DFT results

optB86b-vdW on r2SCAN geometries run on Ti2CN (I41/amd), Cd migration by the vacancy mechanism, an ordered alloy, on Ti's site, paired with a vacancy of Ti (remark: the same calculation in r2SCAN missed its lab check) finished: activation energy of diffusion at a fixed vacancy concentration = 4.17 eV
PBEsol on r2SCAN geometries run on Ti2N (P42/mnm), Rh migration by the vacancy mechanism, on Ti's site, paired with a vacancy of Ti (remark: the same calculation in r2SCAN missed its lab check) finished: activation energy of diffusion at a fixed vacancy concentration = 1.75 eV
PBEsol on r2SCAN geometries run on Ni2Al3 (P-3m1), Cd migration by the vacancy mechanism, on Al's site, paired with a vacancy of Al (remark: the same calculation in r2SCAN missed its lab check; an upper bound) finished: activation energy of diffusion at a fixed vacancy concentration = 0.57 eV
PBEsol on r2SCAN geometries run on NbN (P-6m2), Y migration by the vacancy mechanism, on Nb's site, paired with a vacancy of Nb (remark: the same calculation in r2SCAN missed its lab check) finished: activation energy of diffusion at a fixed vacancy concentration = 2.44 eV